Computed values

Compound & Space group & Functional & ΔEf [eV atom⁻¹] \\
\hline
Y3Ag4 & R-3 & r²SCAN & -0.31 \\